Simulation summary

## SrYNi₂P₂ (P6₃/mmc, hexagonal)
r2SCAN results
unscreened free-electron (Drude) plasma energy: 3.66 eV
minimum Drude plasma frequency over polarization directions: 0.62 eV
lowest bulk plasmon energy: 15.42 eV
solar energy absorption of an opaque layer: 50 %
luminous transmittance T_lum for a 10 nm thin film: 43 %
energy width ΔE of the hyperbolic window: 0.15 eV

## Ti4RuS8 (C2/m)
r2SCAN results
partial DOS of Ti 3d states at EF per eV and Ti atom: 0.92
partial DOS of Ru 4d states at EF per eV and Ru atom: 0.62
partial DOS of S 3p states at EF per eV and S atom: 0.097

## GdY₃Fe₄O₁₂ (Pm, monoclinic)
r²SCAN+U results
E_f: -2.86 eV/atom

## Ru(NH3)2(NO)Cl3 (P21/c)
r²SCAN+rVV10 results
nearest-neighbour N–H distance: 1.02 Å
nearest-neighbour O–N distance: 1.14 Å
nearest-neighbour Ru–N distance: 1.72 Å
nearest-neighbour H–Cl distance: 2.24 Å
nearest-neighbour Ru–Cl distance: 2.36 Å